First-principles data

Within PET-OMat-S (machine-learned potential), Ca1 Co3 Cu3 La3 Li2 [C2, #5] (remark: doubtful: the cell and its end members may not have kept one structure) is found to have an enthalpy of mixing ΔH_mix from the Amm2 end members CaLaCoCu and LiLaCoCu of 6.906 meV/atom.